{"formula": "RbMgCuSe2", "sg": "Cmme, #67", "xc": "rev-vdW-DF2", "remark": "doubtful: it includes the strain energy of another functional's geometry", "formation energy [eV/atom]": -0.9}
{"formula": "BSF", "sg": "P3m1", "xc": "PET-MAD-S 1.6+D3(BJ) (machine-learned potential)", "formation energy [eV/atom]": -1.7}
{"formula": "Ba2Ag2S3O", "sg": "Fmmm", "xc": "r²SCAN", "density of states within about 0.4 eV of the Fermi level [states/eV per atom]": 0.326, "highest zone-centre vibration of the computed cell [cm⁻¹]": 372.8}
{"formula": "K2HfF4BrCl", "sg": "Cm, #8", "case": "P = 3 GPa", "xc": "GGA-PBEsol", "static dielectric constant": 7}